MgCd4S3Te2 [R3m] by MACE-MPA-0 (machine-learned potential) → elastic constant C44 11.56 GPa, Poisson's ratio (Hill average) 0.353, longitudinal speed of sound in a polycrystal 3.611 km/s, transverse speed of sound in a polycrystal 1.722 km/s, elastic Debye temperature 185.6 K
Ba2IrNi [R3m] by r2SCAN+D3(BJ) → volume 32.9 Å³ per atom